Computed values

Compound, Symmetry, Method, Result
Ta2WB2, Cmmm, DFT-PBE, crystal density 15.26 g/cc; energy relative to competing phases 31 meV per atom; cohesive energy 8.08 eV/atom; Fermi-level density of states 0.25 per eV per atom
BeCN2, I-4m2, DFT-r2SCAN, crystal density 2.15 g/cc; energy relative to competing phases 57 meV per atom; cohesive energy 5.79 eV/atom
Ti4Ni5Ge4, P-43m, DFT-PBE, crystal density 6.84 g/cc; energy relative to competing phases 55 meV per atom; cohesive energy 5.20 eV/atom; Fermi-level density of states 0.37 per eV per atom
triclinic NdC4SeF, "P1, no. 1", r2SCAN+rVV10, crystal density 4.74 g/cc